First-principles data

Al3BC3 in P63/mmc, #194 by DFT-r2SCAN -> flatness of the equilibrium crystal habit 1, particle sphericity from the Wulff construction 0.87
NbScMg2O6 in R3, #146 by DFT-r2SCAN -> volume 11 Å^3/atom
YBiO4 in P2/c, (11-1) surface by r2SCAN+rVV10 -> ionization energy (IE) calculated with a semilocal XC functional 7.34 eV, semilocal EA 6.15 eV
Tb5Al4C6H2 in R3m, #160 by DFT-r2SCAN -> volume 14 Å^3/atom
δ-Al3Ni2 by DFT-r2SCAN -> calculated energy gap 0.0 eV
ZrNF in R-3m by vdW-DF3-opt2 -> total magnetic moment per atom 0.0 μ_B/atom
RhLaGe in Pnma, #62 by DFT-r2SCAN -> total magnetic moment per atom 0.0 μ_B/atom
Y6Pd7 in R-3 by DFT-r2SCAN -> D_calc 7.52 g/cm^3, energy above the lowest-energy combination of other phases 33 meV per atom, cohesive energy (E_coh) 5.00 eV atom⁻¹, total DOS at the Fermi energy 0.58 per eV per atom
Al2Re in I4/mmm, #139 by DFT-r2SCAN -> enthalpy of formation -0.3 eV atom⁻¹
Zr2Fe in I4/mcm by DFT-PBE -> enthalpy of formation -0.2 eV atom⁻¹
germanium in Al40Ga6In2N48 by our DFT code (r2SCAN, Freysoldt) -> ε(+/−) depth 0.111 eV, effective correlation energy U -0.122 eV, vertical (optical) ionisation energy 1.71 eV
In2Nb2C in R-3m, #166 by DFT-r2SCAN -> total magnetic moment per atom 0.0 μ_B/atom
vacancy on a fourfold site neighboring Sc in HfO2 for Δμ(O) = −1 eV by VASP (PBEsol, Makov-Payne) -> thermal depth of the first trapped electron 1.47 eV, defect relaxation energy for the first captured electron 1.07 eV
FeVSb in F-43m, #216 by DFT-r2SCAN -> ΔE for the lowest-energy site swap of two unlike atoms 2.07 eV
NpAs in R-3m, #166 by DFT-r2SCAN -> total magnetic moment per atom 2.0 μ_B/atom
GdO2H in P21/m, #11 by DFT-r2SCAN -> D_calc 6.81 g/cm^3, energy above the lowest-energy combination of other phases -27 meV per atom, cohesive energy (E_coh) 5.79 eV atom⁻¹